Within DFT-PBE, the (010) surface of WVO4 (Cmmm) (3.4 Å film) is found to have a specific surface energy of 0.8 J m-2. Within SevenNet-0 (machine-learned potential), H substituting for C (next to 4 C) in SiC (Pmm2) (under +2.4% of biaxial strain in the (010) plane, 1 in 16) is found to have a substitutional energy of -0.1 eV.